compound  symmetry  case  theory  remark  result
aniline adsorbed on α-cristobalite SiO2(101) with 4.9 F per nm²  -  non-dissociative adsorption, θ = 0.61 nm⁻²  rev-vdW-DF2//r2SCAN+rVV10  not checked against measurements  E$_{ads}$ (negative for stable adsorption) -0.41 eV
amorphous InGaZnO4 (cooled at 270 K/ps)  -  Zn atom (bonded to 4 O; 3.78 Å from the defect) at an O vacancy holding one H (charge -1; as H on metal; the missing O was bonded to 2 In and 1 Ga; nearest metals Ga at 1.6 Å, In at 2.1 Å, In at 2.7 Å, Ga at 3.5 Å and Ga at 3.6 Å)  HSE06 on r2SCAN geometries  such values missed their lab check; a learned potential made the glass; it may ionize in a larger cell; metals trap two of the electrons, and in HSE06 such forms are almost never as stable as charge +1  C_Q (e²qQ/h) of ⁶⁷Zn -22.1 MHz
gaseous LiH  -  name: lithium hydride  ωB97M-V without VV10//ωB97X-D3(BJ)  -  dipole moment 5.76 D
an isolated pair of neutral Ga and Zr atoms  -  lowest electronic state found, relative to the separate atoms  scalar-relativistic MP2  not checked against measurements  interatomic potential at 0.4 Å 3727.6 eV; interatomic potential at 0.45 Å 2656.0 eV; interatomic potential at 0.5 Å 1955.5 eV; interatomic potential at 0.6 Å 1069.7 eV; interatomic potential at 0.7 Å 589.7 eV; interatomic potential at 0.8 Å 347.5 eV
C$_{2}$H$_{4}$ adsorbate on the NiAl(110) slab with mixed Al–Ni termination and a pre-existing adlayer of 4.3 CN units per nm²  -  slab area 0.94 × 10⁻¹⁴ cm² per cell  optB88-vdW//rev-vdW-DF2  the same calculation in rev-vdW-DF2 missed its lab check on clean surfaces; the search may have missed a lower arrangement of the layer  adsorption energy (negative values indicate binding) -0.62 eV; adsorption energy penalty vs. the clean surface (positive = weaker binding) -0.18 eV
gas-phase reaction Sc(N(CH3)2)3 → Sc(N(CH3)2)2(CH3N) + CH3  -  -  a collision-limit estimate on ωB97M(2)//PBE0-D3(BJ) with Lindemann falloff  not checked against measurements  log k upper limit (base 10, k in s⁻¹) at 300 °C and 100 Pa N$_{2}$ -11.4
Sn$_{4}$Zn$_{2}$Li$_{3}$  P6$_{3}$/mmc, no. 194  after r2SCAN structural relaxation  PBEsol + Boltzmann transport with a constant mean free path  not checked against measurements  transverse ordinary magnetoresistance Δρ/ρ$_{0}$ (three-axis mean, B × mean free path = 100 T·nm) 3.8 %; transverse ordinary magnetoresistance Δρ/ρ$_{0}$ (three-axis mean, B × mean free path = 1000 T·nm) 65 %; longitudinal orbital magnetoresistance Δρ/ρ at Bℓ = 100 T nm, averaged over three axes 1.3 %; longitudinal orbital magnetoresistance Δρ/ρ at Bℓ = 1000 T nm, averaged over three axes 13 %
B20 ruthenium monosilicide  -  iron interstitial defect  r²SCAN  this charge state isn't settled  nearest-neighbour distance d$_{NN}$ of Fe (neighbour: Si), charge 0 2.06 angstrom
amorphous indium gallium zinc oxide with an atomic ratio of In:Ga:Zn = 2:2:1  -  O atom (of a hydroxyl; neighbours Zn at 1.98 Å (which has 4 O), In at 2.16 Å (5 O); H at 0.983 Å; 0.98 Å from the defect) at interstitial H (charge -1; as a hydroxyl; nearest metals In at 2.5 Å, Zn at 2.5 Å, In at 2.9 Å, Zn at 3.0 Å and In at 3.2 Å)  HSE06 on r2SCAN geometries  such values missed their lab check; a learned potential made the glass; metals trap two of the electrons, and in HSE06 such forms are almost never as stable as charge +1; includes a lasting rearrangement of the glass  C_Q(¹⁷O) 5.60 MHz; quadrupolar asymmetry parameter η$_{Q}$ 0.68
Er-substituted polar orthorhombic HfO$_{2}$ with Er on 12.5% of cation sites and 3.12% of the O sites vacant to compensate it  -  at zero stress, single quasirandom Hf$_{28}$Er$_{4}$O$_{62}$ supercell without domain walls, tensor axes: 1 long axis, 3 along P (P = 0 in fluorite)  GGA-PBEsol  not checked against measurements  elastic modulus C44 74 GPa; elastic modulus C55 55 GPa; elastic modulus C66 100 GPa
amorphous In-Ga-Zn oxide (In:Ga:Zn = 1:1:4)  -  O atom (bonded to 4 Zn; 3.42 Å from the defect) at interstitial H (charge +1; as a hydroxyl; nearest metals Zn at 2.5 Å, Zn at 2.5 Å, Zn at 2.6 Å, Zn at 2.7 Å and Ga at 3.2 Å)  HSE06 on r2SCAN geometries  such values missed their lab check; a learned potential made the glass  C_Q(¹⁷O) 2.57 MHz
magnesium-doped ZnO, hexagonal BN-like polymorph with planarity enforced, 50% cation-site doping  -  +1% biaxial strain relative to the wurtzite phase's (0001) plane, one Zn$_{24}$Mg$_{24}$O$_{48}$ SQS cell  r²SCAN  not checked against measurements  ΔE vs. wurtzite film 123.1 meV per formula unit
an isolated pair of neutral Mg and Ta atoms  -  lowest electronic state found, spin-unrestricted  scalar-relativistic r2SCAN  -  N↑ − N↓ at 2.2 Å separation 5; N↑ − N↓ at 2.4 Å separation 5; N↑ − N↓ at 2.6 Å separation 5
amorphous Si3N4 with 4.3 NH2 and 4.3 NH per nm²  -  reaction Mo(CO)6 → MoC6O6(NH2)* (in which the surface's Si-N bond parts, with what it took from the surface in brackets) at a full inhibitor layer of butylamine (bound by BuNH2 → C4H11N*; 1.7 per nm²), less one molecule per cell,, 1.16 nm² cell  rev-vdW-DF2//r2SCAN+rVV10  not checked against measurements; its edge-sharing tetrahedra may be unusually reactive; one patch of a glass that a learned potential made; the slab has a lower form  ΔE$_{TS}$ (vs. separated reactants) 0.63 eV; activation energy from the adsorbed state 1.11 eV; E$_{TS}$(inhibited) − E$_{TS}$(uninhibited), each at its best site -0.41 eV; ΔE$_{r}$ for forming the adsorbed products from the non-interacting reactants -0.67 eV
clean W(110)  -  reaction MoCl5 → MoCl4* + Cl* at a full inhibitor layer of 1-hexene (bound by BuCHCH2 → C6H11* + ½ H2; 3.4 per nm²), supercell area 1.48 nm², p$_{gas}$ = 10 Pa  transition-state theory on r2SCAN+rVV10  not checked against measurements; from a constrained structure, not a true saddle; other bonds change too; the inhibitors move aside, over an unknown barrier; the rate leaves out the wait in a deeper state, so may be far too fast; the top may be a constrained point on the way into the layer; with estimated vibrations  log10 of the reverse rate constant in s⁻¹ at 400 °C -4.0
4H-SiC  P63mc  O on C's site next to interstitial H, 4H polytype, charge 0, spin 1/2, on the quasi-cubic site of C, about C1 symmetry, nucleus: C with 4 Si at 1.88 to 1.89 Å, 4.66 Å from the atom with the most spin  HSE  this charge is never the stable one; rough, as it's sensitive to the k-mesh  isotropic ¹³C hyperfine coupling constant 16.0 MHz; b(¹³C) (where A∥ = a + 2b) 1.39 MHz
gas-phase silylation Rh(hfac)(CO)2 + SiH4 → Rh(SiH3)(CO)2 + Hhfac  -  Hhfac: hexafluoroacetylacetone (enol), hfac: hexafluoroacetylacetonate  PBE0-D3(BJ)//ωB97X-D3(BJ)  not checked against measurements  enthalpy change of the reaction at 298 K 101.1 kJ mol⁻¹
CN* on O-precovered Mo(110), 10.7 O nm⁻²  -  slab area 1.12 × 10⁻¹⁴ cm² per cell  r2SCAN+rVV10//rev-vdW-DF2  the same calculation in rev-vdW-DF2 missed its lab check on clean surfaces; the layer has a lower arrangement that the search missed  formation energy E$_{f}$ with respect to gaseous CH$_{4}$, NH$_{3}$ and H$_{2}$ 1.36 eV; adsorption energy penalty vs. the clean surface (positive = weaker binding) 0.80 eV
gas-phase dissociative ionization e⁻ + RhCp(PH3) → RhCp + PH3⁺ + 2 e⁻  -  -  ωB97M-V//ωB97X-D3(BJ)  not checked against measurements; a ground state's spin is unsure  thermodynamic threshold (T = 0 K) 11.24 eV
zinc-blende InP  F-43m  Re on In's site, neutral, 1e20 defects/cm³  r2SCAN + T-matrix and Boltzmann transport  this method missed its lab check  κ$_{lat}$(200 K) 48.8 W/m-K; κ$_{lat}$(400 K) 26.4 W/m-K; κ$_{lat}$(600 K) 17.4 W/m-K
Be-doped ZnO (P63mc, 6.25% of Zn sites substituted, 2.6×10²¹ cm⁻³)  -  non-SOC calculation, ordered array of neutral impurities, host at its undoped r2SCAN lattice constants  TASK on r2SCAN geometries  the same calculation in HSE06 missed its lab check  calculated bandgap shift upon doping, measured between the host-like band edges 0.120 eV
otherwise H-covered Si(001)-2×1 with rebonded SB steps  -  reaction SiHCl(g) → SiHCl* (addition to dangling bonds; the Si atom bridges the two sites) at the two atoms of the upper terrace's last dimer (bare Si and bare Si), 4.73 nm² cell  rev-vdW-DF2//r2SCAN+rVV10  not checked against measurements  reaction energy ΔE, separated reactants → product -2.96 eV
initially clean Al(111) after adsorption of 14.5 F atoms per nm²  -  removal of one surface atom as AlF(g), periodic surface cell, 0.83 nm² in area  rev-vdW-DF2//r2SCAN+rVV10  not checked against measurements; a rebuilt layer, which a real surface needn't reach; an upper bound  lowest removal energy found among the sites, with any ligands supplied by the surface 2.28 eV
gallium monoarsenide (GaAs)  -  gallium vacancy defect paired with a hydrogen interstitial defect, charge -1, spin 1/2, about Cs symmetry, nucleus: As with 4 Ga at 2.45 to 2.47 Å, 4.15 Å from the atom with the most spin, mean of 2 alike  r2SCAN on HSE06 geometries  probably depends on the cell's size  atomic spin population (Voronoi partitioning) 0.023 electrons